La2Mg3Ag (No. 25)
functional: r²SCAN
imaginary part of the interband dielectric function at 0.5 eV: 77
imaginary part of the interband dielectric function at 0.75 eV: 71
imaginary part of the interband dielectric function at 1 eV: 50
imaginary part of the interband dielectric function at 1.25 eV: 35
imaginary part of the interband dielectric function at 1.5 eV: 31
imaginary part of the interband dielectric function at 2 eV: 17

BaMg7Zn5 (No. 44)
functional: r²SCAN
imaginary part of the interband dielectric function at 3 eV: 7.8
imaginary part of the interband dielectric function at 5 eV: 1.9

MgNiPtIn (No. 216)
functional: r²SCAN
imaginary part of the interband dielectric function at 0.5 eV: 22
imaginary part of the interband dielectric function at 0.75 eV: 7.8
imaginary part of the interband dielectric function at 1 eV: 9.1
imaginary part of the interband dielectric function at 1.25 eV: 10
imaginary part of the interband dielectric function at 1.5 eV: 10
imaginary part of the interband dielectric function at 2 eV: 14

Sc5Pd4In (No. 123)
functional: r²SCAN
imaginary part of the interband dielectric function at 3 eV: 6.5
imaginary part of the interband dielectric function at 5 eV: 14

NbSiSb (No. 129)
functional: r²SCAN
imaginary part of the interband dielectric function at 0.5 eV: 13
imaginary part of the interband dielectric function at 0.75 eV: 14
imaginary part of the interband dielectric function at 1 eV: 15
imaginary part of the interband dielectric function at 1.25 eV: 13
imaginary part of the interband dielectric function at 1.5 eV: 13
imaginary part of the interband dielectric function at 2 eV: 16

La2Ni2In3 (No. 12)
functional: r²SCAN
imaginary part of the interband dielectric function at 3 eV: 12
imaginary part of the interband dielectric function at 5 eV: 7.3

Rh2CuGa (No. 225)
functional: r²SCAN
imaginary part of the interband dielectric function at 3 eV: 13
imaginary part of the interband dielectric function at 5 eV: 5.5

Y2ScMg6 (No. 191)
functional: r²SCAN
imaginary part of the interband dielectric function at 3 eV: 6.8
imaginary part of the interband dielectric function at 5 eV: 5.5

CaNi6Cu6 (No. 71)
functional: r²SCAN
imaginary part of the interband dielectric function at 0.5 eV: 86
imaginary part of the interband dielectric function at 0.75 eV: 54
imaginary part of the interband dielectric function at 1 eV: 36
imaginary part of the interband dielectric function at 1.25 eV: 30
imaginary part of the interband dielectric function at 1.5 eV: 24
imaginary part of the interband dielectric function at 2 eV: 17

Ba3Sn2N2 (P21/m)
functional: r2SCAN+rVV10
imaginary part of the interband dielectric function at 3 eV: 8.4
imaginary part of the interband dielectric function at 5 eV: 5.7

SrRh2P4 (I4/mmm)
functional: r²SCAN
imaginary part of the interband dielectric function at 0.5 eV: 62
imaginary part of the interband dielectric function at 0.75 eV: 21
imaginary part of the interband dielectric function at 1 eV: 11
imaginary part of the interband dielectric function at 1.25 eV: 8.8
imaginary part of the interband dielectric function at 1.5 eV: 8.0
imaginary part of the interband dielectric function at 2 eV: 11

Cu5Ge2 (No. 160)
functional: r²SCAN
imaginary part of the interband dielectric function at 0.5 eV: 61
imaginary part of the interband dielectric function at 0.75 eV: 48
imaginary part of the interband dielectric function at 1 eV: 20
imaginary part of the interband dielectric function at 1.25 eV: 9.7
imaginary part of the interband dielectric function at 1.5 eV: 6.2
imaginary part of the interband dielectric function at 2 eV: 4.7

TaNb4Si3 (No. 140)
functional: r²SCAN
imaginary part of the interband dielectric function at 0.5 eV: 77
imaginary part of the interband dielectric function at 0.75 eV: 53
imaginary part of the interband dielectric function at 1 eV: 41
imaginary part of the interband dielectric function at 1.25 eV: 32
imaginary part of the interband dielectric function at 1.5 eV: 30
imaginary part of the interband dielectric function at 2 eV: 23

tau-boride Ti3Ni20B6
functional: r²SCAN
imaginary part of the interband dielectric function at 3 eV: 16
imaginary part of the interband dielectric function at 5 eV: 7.9

ZnInGa2 (No. 123)
functional: r²SCAN
imaginary part of the interband dielectric function at 3 eV: 4.5
imaginary part of the interband dielectric function at 5 eV: 0.99

Ir5In6 (No. 71)
functional: r²SCAN
imaginary part of the interband dielectric function at 0.5 eV: 61
imaginary part of the interband dielectric function at 0.75 eV: 30
imaginary part of the interband dielectric function at 1 eV: 24
imaginary part of the interband dielectric function at 1.25 eV: 26
imaginary part of the interband dielectric function at 1.5 eV: 29
imaginary part of the interband dielectric function at 2 eV: 14

CaCu2Al10 (No. 69)
functional: r²SCAN
imaginary part of the interband dielectric function at 0.5 eV: 167
imaginary part of the interband dielectric function at 0.75 eV: 103
imaginary part of the interband dielectric function at 1 eV: 75
imaginary part of the interband dielectric function at 1.25 eV: 55
imaginary part of the interband dielectric function at 1.5 eV: 42
imaginary part of the interband dielectric function at 2 eV: 28

Li4CoH6 (P4/mnc)
functional: r²SCAN
imaginary part of the interband dielectric function at 3 eV: 1.3
imaginary part of the interband dielectric function at 5 eV: 1.2

SrYRh2 (No. 123)
functional: r²SCAN
imaginary part of the interband dielectric function at 3 eV: 8.8
imaginary part of the interband dielectric function at 5 eV: 8.3

Ba3Ag4Ge4 (No. 71)
functional: r²SCAN
imaginary part of the interband dielectric function at 3 eV: 9.8
imaginary part of the interband dielectric function at 5 eV: 6.3

Ag3Sn4 (C2/m)
functional: r²SCAN
imaginary part of the interband dielectric function at 0.5 eV: 106
imaginary part of the interband dielectric function at 0.75 eV: 71
imaginary part of the interband dielectric function at 1 eV: 50
imaginary part of the interband dielectric function at 1.25 eV: 36
imaginary part of the interband dielectric function at 1.5 eV: 27
imaginary part of the interband dielectric function at 2 eV: 16

LaTiTaGe2 (No. 119)
functional: r²SCAN
imaginary part of the interband dielectric function at 3 eV: 15
imaginary part of the interband dielectric function at 5 eV: 8.6

BaPdGe3 (No. 63)
functional: r²SCAN
imaginary part of the interband dielectric function at 3 eV: 12
imaginary part of the interband dielectric function at 5 eV: 7.5

ZrRh5Al4 (No. 123)
functional: r²SCAN
imaginary part of the interband dielectric function at 0.5 eV: 38
imaginary part of the interband dielectric function at 0.75 eV: 22
imaginary part of the interband dielectric function at 1 eV: 25
imaginary part of the interband dielectric function at 1.25 eV: 25
imaginary part of the interband dielectric function at 1.5 eV: 27
imaginary part of the interband dielectric function at 2 eV: 17

AgNi2Se3 (P-3m1)
functional: r²SCAN
imaginary part of the interband dielectric function at 0.5 eV: 32
imaginary part of the interband dielectric function at 0.75 eV: 22
imaginary part of the interband dielectric function at 1 eV: 19
imaginary part of the interband dielectric function at 1.25 eV: 23
imaginary part of the interband dielectric function at 1.5 eV: 23
imaginary part of the interband dielectric function at 2 eV: 21

Tl8HgO4 (No. 12)
functional: r2SCAN+rVV10
imaginary part of the interband dielectric function at 0.5 eV: 0.06
imaginary part of the interband dielectric function at 0.75 eV: 2.7
imaginary part of the interband dielectric function at 1 eV: 5.3
imaginary part of the interband dielectric function at 1.25 eV: 6.9
imaginary part of the interband dielectric function at 1.5 eV: 7.6
imaginary part of the interband dielectric function at 2 eV: 7.8

CaMg2Ga6 (No. 71)
functional: r²SCAN
imaginary part of the interband dielectric function at 0.5 eV: 36
imaginary part of the interband dielectric function at 0.75 eV: 22
imaginary part of the interband dielectric function at 1 eV: 13
imaginary part of the interband dielectric function at 1.25 eV: 13
imaginary part of the interband dielectric function at 1.5 eV: 25
imaginary part of the interband dielectric function at 2 eV: 39

Sc6SnP2Se3 (No. 12)
functional: r²SCAN
imaginary part of the interband dielectric function at 0.5 eV: 26
imaginary part of the interband dielectric function at 0.75 eV: 11
imaginary part of the interband dielectric function at 1 eV: 9.9
imaginary part of the interband dielectric function at 1.25 eV: 10
imaginary part of the interband dielectric function at 1.5 eV: 11
imaginary part of the interband dielectric function at 2 eV: 10

Sr2CuGa3Sn4 (No. 115)
functional: r²SCAN
imaginary part of the interband dielectric function at 3 eV: 18
imaginary part of the interband dielectric function at 5 eV: 5.5

Sc4C2Bi (R-3m)
functional: r²SCAN
imaginary part of the interband dielectric function at 0.5 eV: 38
imaginary part of the interband dielectric function at 0.75 eV: 32
imaginary part of the interband dielectric function at 1 eV: 22
imaginary part of the interband dielectric function at 1.25 eV: 17
imaginary part of the interband dielectric function at 1.5 eV: 10
imaginary part of the interband dielectric function at 2 eV: 13

Ag3ZnGa2 (No. 59)
functional: r²SCAN
imaginary part of the interband dielectric function at 0.5 eV: 121
imaginary part of the interband dielectric function at 0.75 eV: 64
imaginary part of the interband dielectric function at 1 eV: 39
imaginary part of the interband dielectric function at 1.25 eV: 35
imaginary part of the interband dielectric function at 1.5 eV: 33
imaginary part of the interband dielectric function at 2 eV: 21

SrPt2InGe (No. 11)
functional: r²SCAN
imaginary part of the interband dielectric function at 0.5 eV: 58
imaginary part of the interband dielectric function at 0.75 eV: 38
imaginary part of the interband dielectric function at 1 eV: 32
imaginary part of the interband dielectric function at 1.25 eV: 25
imaginary part of the interband dielectric function at 1.5 eV: 21
imaginary part of the interband dielectric function at 2 eV: 14